Simulation summary

When the band of the O-H stretch of hydrogen-bonded OH bonded to Si (one mode per cell) at the reacting site after the step Hf-O-H* + ZrCl4 → Hf-O-ZrCl3* + HCl (earlier: HfCl4 binds at O-H and loses Cl as HCl, then H2O replaces the grafted group's Cl with OH, releasing HCl (three times)) on α-cristobalite SiO2(101) surface with 4.9 single silanol groups per nm² (1.6 nm² surface cell) is calculated with PBEsol (remark: such values missed their lab check in r2SCAN+rVV10; the product may have lower forms), the harmonic vibrational frequency is 3299 1/cm.
We ran RPBE at r²SCAN's lattice on Zn on Si's site next to interstitial O in diamond cubic Si (Fd-3m) (charge 0, C2v symmetry, local vibrational mode: the only one) and found that its vibrational wavenumber in the harmonic approximation using a cell with 64 sites and a single k point is 727 1/cm.
When the band of the N-H stretch of hydrogen-bonded NH bonded to two Si (2 modes per cell) on amorphous Si3N4 with 4.3 NH2 and 4.3 NH per nm² (1.2 nm² cell) is calculated with r²SCAN+rVV10 (remark: such values missed their lab check in r2SCAN+rVV10; one small patch, and a learned potential made the glass), the intensity-weighted centroid of the harmonic frequencies is 3447 1/cm and the harmonic vibrational frequency upon H-to-D isotopic substitution is 2523 1/cm.
We ran r²SCAN+rVV10 on a gain peak (mostly the antisymmetric C-H stretch of CH3 bonded to Si) in the infrared difference spectrum (after less before, reacting groups only, field normal to the surface, 20 cm-1 line width) of the step SiMe3(NMe2) → SiMe3* + NMe2* on α-Al2O3(0001) surface without adsorbates (1.4 nm² surface cell) (remark: such values missed their lab check in r2SCAN+rVV10; the product may have lower forms) and found that its harmonic vibrational frequency is 3090 1/cm.
We ran rev-vdW-DF2 on the band of the O-H stretch of hydrogen-bonded OH bonded to two Hf (one mode per cell) at the reacting site before the step OH* + CF3COOH → O2CCF3* + H2O on hydroxylated monoclinic HfO2(-111) slab carrying 2.3 bridging and 2.3 terminal OH groups per square nanometer (1.3 nm² surface cell) (remark: such values missed their lab check in r2SCAN+rVV10) and found that its harmonic vibrational frequency is 2949 1/cm.
When a gain peak (mostly the antisymmetric C-H stretch of CH3 bonded to C) in the infrared difference spectrum (after less before, reacting groups only, field normal to the surface, 20 cm-1 line width) of the step Ge-H* + Hf(NEtMe)4 → Ge-Hf(NEtMe)3* + HNEtMe on Ge(100)-(2×1), with one H on each dimer atom (1.3 nm² cell) is calculated with r²SCAN+rVV10 (remark: the product may have lower forms), the harmonic vibrational frequency is 3102 1/cm.